{"compound": "monoclinic yttrium manganese iron oxide Y₂MnFeO₆", "space_group": "P2₁/c, monoclinic", "method": "r²SCAN", "heat of formation [eV atom⁻¹]": -2.9}